Simulation summary

Formula & Case & Theory & Remark & Segregation energy from a substitutional site in bulk Mo (negative if bound) [eV] \\
\hline
La at the Σ9 symmetric tilt boundary with GB plane (221) and tilt axis [1$\bar{1}$0] in bcc Mo & substituting for Mo 1.8 Å from the boundary plane, one solute atom per 0.89 nm² & DFT (r2SCAN) & this method missed its lab check & -1.54 \\